Computed values

cubic Na4Ta3NbO12 (Im-3m) by SevenNet-0 (machine-learned potential) (remark: without LO-TO splitting) → ω_max(Γ) 907 cm-1